DFT results

LDA gives B2 PdCu [Pm-3m] (remark: doubtful) a density of states within about 0.2 eV of the Fermi level of 0.640 states/eV per atom.
r2SCAN gives AlB2-type ScB2 [P6/mmm] a resistivity from phonons at 300 K (in the basal plane) of 8.451 μΩ cm, a resistivity from phonons at 300 K (along c) of 9.391 μΩ cm, an electron-phonon coupling constant λ of 0.319 and an electrons' mean free path at 300 K of 13.47 nm. In the lab, it shows a resistivity of 55 μΩ cm (293 K, approximate, read from a figure) and a resistivity of 55 μΩ cm.
PBEsol predicts that B2AsBi [P-4m2] has a volume of 16.7 Å³/atom.
PBEsol+SOC predicts that NaAg2Sb [Fm-3m] has a density of states within about 0.2 eV of the Fermi level of 0.132 states/eV per atom.